Computed values

Formula  Space group  Theory  Average distance d_avg from Zr to the 6 nearest atoms [Å]  Average distance d_avg from Hf to the 6 nearest atoms [Å]
Zr2HfK3Te6  #8  r²SCAN  2.959  2.925